{"compound": "Me-amd adsorbed on Ru(10-11)", "system": "Me-amd: N,N'-dimethylacetamidinate", "method": "rev-vdW-DF2", "shortest bond from adsorbate N to surface Ru [Å]": 2.09, "shortest bond from adsorbate C to surface Ru [Å]": 2.38, "longest C-N bond length within the adsorbate [Å]": 1.47, "C-C bond length within the adsorbate [Å]": 1.52}